First-principles data

gaseous BMeCl, name: chloro(methyl)boron by ωB97M-V//ωB97X-D3(BJ) => B 2p weight in the hole orbital created by vertical ionization 44 %, B 2s weight in the hole orbital created by vertical ionization 21 %, Cl 3p weight in the hole orbital created by vertical ionization 15 %, H 1s weight in the hole orbital created by vertical ionization 6 %, residual weight of the vertically ionized orbital after projecting out the occupied free-atom shells 10 %, root-mean-square orbital radius r<sub>rms</sub> of the electron removed by vertical ionization 1.6 angstrom
gaseous B(SH)2, name: bis(sulfanyl)boron by ωB97M-V//ωB97X-D3(BJ) => B 2p weight in the hole orbital created by vertical ionization 45 %, B 2s weight in the hole orbital created by vertical ionization 20 %, S 3p weight in the hole orbital created by vertical ionization 17 %, residual weight of the vertically ionized orbital after projecting out the occupied free-atom shells 12 %, root-mean-square orbital radius r<sub>rms</sub> of the electron removed by vertical ionization 1.7 angstrom
gaseous BH2(CO), name: carbonyldihydridoboron by ωB97M-V//ωB97X-D3(BJ) => B 2p weight in the hole orbital created by vertical ionization 41 %, C 2p weight in the hole orbital created by vertical ionization 27 %, O 2p weight in the hole orbital created by vertical ionization 22 %, residual weight of the vertically ionized orbital after projecting out the occupied free-atom shells 9 %, root-mean-square orbital radius r<sub>rms</sub> of the electron removed by vertical ionization 1.5 angstrom
gaseous BH2(NMe3), name: dihydrido(trimethylamine)boron by ωB97M-V//ωB97X-D3(BJ) => B 2p weight in the hole orbital created by vertical ionization 84 %, B 2s weight in the hole orbital created by vertical ionization 6 %, residual weight of the vertically ionized orbital after projecting out the occupied free-atom shells 5 %, root-mean-square orbital radius r<sub>rms</sub> of the electron removed by vertical ionization 1.6 angstrom
gaseous BCl2(OH2), name: aquadichloroboron by ωB97M-V//ωB97X-D3(BJ) => B 2p weight in the hole orbital created by vertical ionization 37 %, Cl 3p weight in the hole orbital created by vertical ionization 23 %, B 2s weight in the hole orbital created by vertical ionization 21 %, residual weight of the vertically ionized orbital after projecting out the occupied free-atom shells 12 %, root-mean-square orbital radius r<sub>rms</sub> of the electron removed by vertical ionization 1.7 angstrom